DFT results

Q: What does ωB97M-V//r2SCAN+rVV10 give for the reaction Ge-H* + Hf(NEtMe)4 → Ge-NEtMe* + HfH(NEtMe)3 (ligand's swap with surface hydrogen) on Ge(100) (2×1) surface with two H per dimer, one on each dimer atom (cell cross-section 1.28 nm² parallel to the surface) (remark: not checked against measurements)?
A: The energetic span δE, max(Ej − Ei) with state j after state i, desorption included is 1.73 eV.